First-principles data

* orthorhombic CoBe3 in Immm: r2SCAN meta-GGA bulk modulus 173 GPa
* tetragonal Hg3BeSe4 in I-42m: r2SCAN+rVV10 bulk modulus 59 GPa